DFT results

When WBSe3 (space group P-3m1) is calculated with r²SCAN+rVV10, the V/N is 19 Å³ per atom.
We ran r²SCAN on the (0001) surface of Ca2YN2 (space group R-3m) and found that its electron work function is 3.6 eV.
We ran HSE on MgBe2S3 (space group Cmc21) and found that its V/N is 17 Å³ per atom.
We ran r²SCAN on Zr4Mo (space group P-1) and found that its ρ_calc is 7.17 g/cm^3, its energy relative to competing phases is 86 meV per atom, its cohesive energy (E_coh) is 5.63 eV/atom and its N(EF) is 1.11 per eV per atom.